Computed values

- Na$_2$MgSiO$_4$ (space group No. 7): AMSET without the carriers' screening of phonons (r²SCAN's bands fitted to HSE06's, with spin-orbit coupling) POP share of the total electron scattering rate at 600 K (pure crystal) 91 %, n-type power factor anisotropy at 600 K (AMSET, best-axis peak over worst-axis value at the same doping) 1.0, peak n-type thermoelectric power factor S²σ at 600 K along the most favorable axis, from AMSET 1.4 μW/(cm K²), AMSET n-type conductivity at 600 K for n = 10¹⁹ cm⁻³ 14 S/cm, AMSET carrier mobility at an n-type doping level of 10¹⁹ cm⁻³ and T = 600 K 8 cm² V⁻¹ s⁻¹
- Hf$_4$GaN$_2$ (10$\bar{1}$3) surface (space group No. 194): r2SCAN surface energy per unit area 2.0 J/m^2
- Sc$_3$TiNi$_4$ (1 1 0) surface (space group No. 123), without spin polarization: r2SCAN surface energy per unit area 1.5 J/m^2
- ScPtGa (space group Pnma): r2SCAN formation energy from the elements -1.2 eV per atom